Calculated properties

- Y2SiTe(10-14) in No. 166: the study of adsorption in HSE06+D4 (starting from r2SCAN's structures) (remark: at this coverage) C adsorption energy (HSE06+D4) 2.68 eV